Computed values

With LAK on r2SCAN geometries, we obtain for an O atom (bonded to 1 In, 2 Ga and 1 Zn; 2.61 Å from the defect) at an O vacancy holding one H (charge -1; as H on metal; the missing O was bonded to 3 In and 1 Zn; nearest metals Zn at 1.7 Å, In at 2.0 Å, In at 2.3 Å, In at 2.3 Å and Zn at 3.0 Å) in InGaZnO4 in the amorphous state (remark: such values missed their lab check; a learned potential made the glass; it may ionize in a larger cell; metals trap two of the electrons, and in HSE06 such forms are almost never as stable as charge +1) a nuclear quadrupole coupling constant C_Q of ¹⁷O of 0.93 MHz.